Within r2SCAN meta-GGA, cadmium germanium nitride (CdGeN₂) (space group R3̄m) is found to have a formation energy per atom of 0.7 eV atom⁻¹. Within PET-OMat-S (machine-learned potential), ZnLi₂GeTe₄ (space group I4̄) is found to have a formation energy per atom of -0.5 eV atom⁻¹.